DFT results

Pt$_{3}$RuY$_{4}$ (No. 123) by rMS-RPBEl → near-Fermi-level density of states (DOS, window half-width ≈ 0.4 eV) 0.432 states/eV per atom
AlFeGe (No. 107), neutral Al-on-Ge antisite defect, 27-atom cell by GGA-PBEsol → near-Fermi-level density of states (DOS, window half-width ≈ 0.4 eV) 0.287 states/eV per atom, spin polarisation in the vicinity of the Fermi level 26.12 %, net spin magnetic moment per cell 7.984 μ_B, highest spin magnetic moment among all atomic sites 1.047 μ_B
GaMg$_{2}$ (No. 189), Sn dopant on a Mg site (13-fold site), 1 in 18 by DFT-LDA (remark: doubtful) → near-Fermi-level density of states (DOS, window half-width ≈ 0.4 eV) 0.327 states/eV per atom
C$_{3}$MoTi$_{2}$W (No. 1), Sc dopant on a Ti site (site 2 of 2), 1 in 8 by r2SCAN+rVV10 → near-Fermi-level density of states (DOS, window half-width ≈ 0.4 eV) 0.364 states/eV per atom
As$_{2}$FeHf$_{4}$Zr$_{2}$ (No. 38) by GGA-PBEsol → near-Fermi-level density of states (DOS, window half-width ≈ 0.4 eV) 0.809 states/eV per atom, arithmetic mean of the Voigt and Reuss shear moduli 76.81 GPa, Hill Young's modulus E$_{H}$ 195.4 GPa, frequency of the highest optical mode at Γ in the computed cell 234.7 1/cm, mixing enthalpy with respect to P$\bar{6}$2m Zr$_{6}$FeAs$_{2}$ and P$\bar{6}$2m Hf$_{6}$FeAs$_{2}$ 25.67 meV atom⁻¹, ν$_{VRH}$ 0.272
YRu2Zn2C (P4/mmm), neutral H interstitial, 24-atom cell by DFT-LDA → near-Fermi-level density of states (DOS, window half-width ≈ 0.4 eV) 0.447 states/eV per atom
Hf4SnSe8Te2 (P3m1), Sb substituting for Te (site 1 of 2), 1 in 6 by MVS → near-Fermi-level density of states (DOS, window half-width ≈ 0.4 eV) 0.090 states/eV per atom
hexagonal close-packed elemental ruthenium, Sb on a lattice site, 1 in 36 by GGA-PBEsol → near-Fermi-level density of states (DOS, window half-width ≈ 0.4 eV) 0.830 states/eV per atom
Heusler Co$_{2}$MnSi (No. 225), Na dopant on a Si site, 1 in 8 by r²SCAN → near-Fermi-level density of states (DOS, window half-width ≈ 0.4 eV) 0.369 states/eV per atom, spin polarisation in the vicinity of the Fermi level 68.74 %, net spin magnetic moment per cell 37.01 μ_B, highest spin magnetic moment among all atomic sites 3.164 μ_B
Hf$_{2}$S$_{10}$TaZr$_{2}$ (No. 164), neutral H at an interstitial site, 45-atom cell by r2SCAN+D3(BJ)-ATM → near-Fermi-level density of states (DOS, window half-width ≈ 0.4 eV) 0.290 states/eV per atom
WMoGeSi3 (P4mm) by DFT-LDA → near-Fermi-level density of states (DOS, window half-width ≈ 0.4 eV) 0.161 states/eV per atom
1T-niobium(IV) selenide, Re dopant on a Nb site, 1 in 9 by optB86b-vdW → near-Fermi-level density of states (DOS, window half-width ≈ 0.4 eV) 0.404 states/eV per atom
Al$_{3}$Fe$_{2}$Ru (No. 123) by r²SCAN → near-Fermi-level density of states (DOS, window half-width ≈ 0.4 eV) 0.608 states/eV per atom, spin polarisation in the vicinity of the Fermi level -53.59 %, highest spin magnetic moment among all atomic sites 2.191 μ_B
Au$_{4}$Cu (No. 139), neutral Au vacancy defect (next to 12 Au), 25-atom cell by HSE → near-Fermi-level density of states (DOS, window half-width ≈ 0.4 eV) 0.218 states/eV per atom
Ca$_{2}$Ga$_{4}$IrPd$_{3}$ (No. 115), neutral native Ir interstitial, 30-atom cell by GGA-PBEsol → near-Fermi-level density of states (DOS, window half-width ≈ 0.4 eV) 0.403 states/eV per atom
TiCu2Al (Fm-3m) by TM → near-Fermi-level density of states (DOS, window half-width ≈ 0.4 eV) 0.430 states/eV per atom
FeSc$_{2}$Si$_{2}$ (No. 71) by HSE → near-Fermi-level density of states (DOS, window half-width ≈ 0.4 eV) 0.311 states/eV per atom
RbAmCO5 (P63/mmc) by LDA+U (remark: doubtful) → near-Fermi-level density of states (DOS, window half-width ≈ 0.4 eV) 0.043 states/eV per atom, spin polarisation in the vicinity of the Fermi level 100 %
Ga$_{2}$Pd$_{9}$Ta (No. 123), neutral Pd vacancy defect (site 4 of 4), 48-atom cell by BEEF-vdW (remark: doubtful: the cells may differ in a second way, such as a distortion that only some of them made, so their differences needn't come from the stated change) → near-Fermi-level density of states (DOS, window half-width ≈ 0.4 eV) 0.385 states/eV per atom
Co$_{2}$Cu$_{3}$Ni$_{2}$ (No. 12) by BEEF-vdW → near-Fermi-level density of states (DOS, window half-width ≈ 0.4 eV) 0.906 states/eV per atom, spin polarisation in the vicinity of the Fermi level -62.19 %, highest spin magnetic moment among all atomic sites 1.622 μ_B
Mg4AlSn (P4/mmm) by GGA-PBEsol → near-Fermi-level density of states (DOS, window half-width ≈ 0.4 eV) 0.352 states/eV per atom
Ag2CuSiS4 (I-4), neutral Ag vacancy (site 1 of 2), 32-atom cell by HSE (remark: doubtful: the average over energy may be far from the value at the Fermi level itself, and can even change the other way) → near-Fermi-level density of states (DOS, window half-width ≈ 0.4 eV) 0.537 states/eV per atom
1T-palladium diselenide (No. 164) by DFT-LDA → near-Fermi-level density of states (DOS, window half-width ≈ 0.4 eV) 0.408 states/eV per atom
AlB$_{2}$Ir$_{5}$Mg$_{2}$ (No. 127), Co dopant on an Ir site (4-fold site), 1 in 20 by HSE → near-Fermi-level density of states (DOS, window half-width ≈ 0.4 eV) 0.205 states/eV per atom